Compound & Space group & System & Theory & Remark & min eig(Pij), elastic dipole tensor, q = -2, EF − E_VBM = 0 (positive for expansion) [eV] & Intermediate principal value of the elastic dipole tensor (positive = expansive) for charge state -2, Fermi level at the VBM [eV] & Largest principal elastic dipole component, q = -2, Fermi level referenced to and set at the VBM (positive sign for lattice dilation) [eV] \\
\hline
4H-SiC & P63mc, No. 186 & zinc dopant on a silicon site, ground-state configuration in each charge state & HSE06 & not checked against measurements & 5.9 & 5.9 & 13.9 \\
monoclinic HfO2 & P21/c, No. 14 & carbon dopant on an oxygen site, ground-state configuration in each charge state & r2SCAN & not checked against measurements & 5.9 & 8.3 & 16.5 \\